Computed values

With r²SCAN, we obtain for a free-standing [001] nanowire (d = 0.49 nm) of Ta$_{2}$Si (ditantalum silicide) in I4/mcm (Ta$_{4}$Si$_{2}$ per period, 6 atoms in total) (remark: magnetic here, unlike the bulk, perhaps spuriously) a mean bond-length relaxation (d$_{relaxed}$ − d$_{ideal}$)/d$_{ideal}$ from the ideal cut of -2.1 % and a maximum internuclear distance across the wire of 3.3 Å.